First-principles data

Within r²SCAN+rVV10, C17H9Cl2NO3Zn (P-1, No. 2) is found to have an average QTAIM charge of N of -1.35 e, an average QTAIM charge of H of 0.11 e, an average QTAIM charge of Zn of 1.23 e, an average QTAIM charge of C of 0.23 e, an average QTAIM charge of O of -1.14 e and an average QTAIM charge of Cl of -0.67 e.